HSE06 gives interstitial O near the HfO$_2$/Si(001) interface (0.9 Å into the amorphous HfO2 from interface 2, the lower (001) face of Si against HfO2, bonded to 1 Hf + 1 Si at charge 0, bonded to 1 Hf + 1 Si at charge -2) (remark: one site in one model; its rebonding leaves an atom further out short of a bond; the defect moves or rebonds away from this site; this method missed its lab check) a spacing of the (q/q−1) and (q+1/q) charge transition levels, U_eff = ε(q/q−1) − ε(q+1/q), at q = -1 of -3.11 eV.
ωB97M-V/SMD//B3LYP-D4 predicts that the aqueous hydrolysis of the germanium model compound Ge(GeH$_3$)(OH)$_2$-GeH$_3$ at the Ge-Ge bond (2 further explicit waters, in pure water, direct path with no adduct) (remark: this method missed its lab check; ωB97M-V's barriers for Ge and SiGe are far above those from measured etch rates) has a maximum Gibbs energy rise from the reactants or any minimum to a later transition state at 25 °C of 147.6 kJ mol⁻¹ and a log10 of the Eyring rate constant per bond (s⁻¹) in pure water at 25 °C of -13.1.
HSE06 gives a C substitutional on O adjacent to a F substitutional on O in alpha-quartz SiO$_2$ (net spin 0 μB at charge +1 and 1 μB at charge 0) (remark: such barriers missed their lab check, and real ones can be far lower) a height of the crossing point above the initial-state minimum in the configuration coordinate diagram, hole capture at q = 0 of 0.05 eV and a nonradiative hole capture barrier in the Marcus approximation, charge state 0 before capture of 0.02 eV.
r2SCAN on r2SCAN+rVV10 geometries predicts that an O atom (bonded to C; O-C 1.14 Å) of intact adsorbed Ni(CO)4 on bare (010) surface of NiSi (space group Pnma, b < a and b < c) (coverage 0.89 per nm²) (remark: the thin slab distorts; the surface is metastable, as it has a lower form; partly dissociated, with a bond stretched by over 18%; at best metastable, as a reacted form is lower; a charge-transfer final state, so the main line may lie higher) has a Bader charge on core-ionised O, counting the hole's positive charge of -0.71 e and an extra electrons in the adsorbate's Bader volumes with the core hole relative to the ground state (overestimate of charge transfer) of 0.97.
DD-r2SCAN gives Bi on In's site in zinc-blende InP in F-43m (net spin 1 μB at charge +1 and 0 μB at charge 0) (remark: such barriers missed their lab check, and real ones can be far lower) a classical activation energy for electron capture at charge +1, from the CC diagram of 0.46 eV, an electron capture barrier from Marcus theory (initial charge state +1) of 0.52 eV, a height of the crossing point above the initial-state minimum in the configuration coordinate diagram, hole capture at q = 0 of 0.81 eV and a nonradiative hole capture barrier in the Marcus approximation, charge state 0 before capture of 0.63 eV.
PBEsol ΔSCF on r2SCAN+rVV10 geometries gives a surface O atom (bonded to H and 2 Ta, and to Zr of the adsorbate; donating an H bond to N; 1.7 Å below the adsorbate-free surface's top heavy atom) beside the adsorbed product of the step O-H* + Zr(NMe2)4 → O-Zr(NMe2)3* + HNMe2 on a-Ta$_2$O$_5$ (4.7 OH/nm²) (coverage 0.79 per nm²) (remark: its lab check passed, but had no case like this; one small patch, and a learned potential made the glass; the surface is metastable, as it has a lower form; the product may have lower forms) an O 1s BE (vs. E$_{vac}$ of the adsorbate-free surface, one-point calibration to experiment) of 536.58 eV and an E$_B$(O 1s) − E$_B$(substrate O 1s) of 1.24 eV.
DD-RSH-CAM gives a Pt substitutional on Ga in Ga$_3$AlP$_4$ in P$\bar{4}$3m, #215 (an ordered alloy) a shortest Pt–P separation, defect charge -2 of 2.33 Å, a magnitude of the Pt displacement from its lattice site for defect charge -2 of 0.01 Å, a shortest Pt–P separation, defect charge -3 of 2.31 Å and a magnitude of the Pt displacement from its lattice site for defect charge -3 of 0.01 Å.
r²SCAN predicts that a C substitutional on O in HfZrO$_4$ in Pc, #7 (on the O site with 2 Hf + 2 Zr neighbours at a mean 2.19 Å, net spin 0 μB at charge +4 and 1 μB at charge +3, in a metastable form at charge +4) (remark: it has rearranged away from the named sites; such barriers missed their lab check, and real ones can be far lower) has an electron capture barrier from Marcus theory (initial charge state +4) of 0.42 eV.
PBEsol on HSE06 geometries predicts that Mg on Hf's site next to Ta on Hf's site in HfO2 in Pca21 (charge -2, spin 1/2, about C1 symmetry, nucleus: Ta with 7 O at 1.94 to 2.40 Å, part of the defect and with the most spin) (remark: transition-metal guests' couplings missed their lab check; the electron may be partly the host's own; the orbital term is left out, and may be large; the isotropic part lacks core polarization) has a dipolar hyperfine coupling constant of ¹⁸¹Ta (T in A∥ = a$_{iso}$ + 2T) of -65.6 MHz.
PBEsol gives the band of the O-H stretch of OH bonded to three Mg (9 modes per cell) at the reacting site before the step O-H* + Hf(NMe2)4 → O-Hf(NMe2)3* + HNMe2 on hydroxyl-terminated MgO(111) (bridging OH, 13.1 nm⁻²) (0.9 nm² cell) an average bond length for the stretching mode of 0.963 Å.
transition-state theory on r2SCAN+rVV10 gives one He atom in amorphous Si$_{40}$O$_{70}$ (SiOₓ, x = 1.75) (at one cell's bottleneck, in a ring of 8 Si and 8 O atoms, centred 2.39 Å from the nearest atom of the undisturbed glass, closest contact He to O 2.48 Å) (remark: not checked against measurements; the glass is a bond-switching model; uncertain by an order of magnitude or more; a real film may be far more permeable) a log10(P in mol/m/s/Pa) for the given cell, dilute-gas regime, 25 °C of -14.4, a log10(P in mol/m/s/Pa) for the given cell, dilute-gas regime, 200 °C of -13.8, a log10(P in mol/m/s/Pa) for the given cell, dilute-gas regime, 400 °C of -13.5 and a log10(P in mol/m/s/Pa) for the given cell, dilute-gas regime, 900 °C of -13.1.
r2SCAN on r2SCAN+rVV10 geometries predicts that a free-standing ($\bar{1}$11) slab of monoclinic (P21/c) ZrO$_2$ with 6 cation layers (2×1 cell, bare, doped with 2 Al for Zr and 1 O vacancy per 89 Å² cell, dopants in the outermost cation layer) (remark: the same calculation in r2SCAN+rVV10 missed its lab check) has an Al segregation energy ΔE$_{seg}$ (mid-film reference, negative when energetically preferred) of -0.882 eV per Al.